Simulation summary

compound; symmetry; method; bulk modulus [GPa]
Ca2AuCu intermetallic; Amm2, #38; PBEsol; 47